Simulation summary

| formula | case | method | length of the shortest adsorbate-to-surface H-Cu bond [angstrom] | largest Ru-C bond length change, adsorbed minus free molecule [angstrom] | largest C-H bond length change, adsorbed minus free molecule [angstrom] |
|---|---|---|---|---|---|
| (2,4-dimethylpentadienyl)(ethylcyclopentadienyl)ruthenium adsorbed on bare Cu(111) | coverage 0.67 per nm², intact | r²SCAN+rVV10 | 2.19 | 0.015 | 0.012 |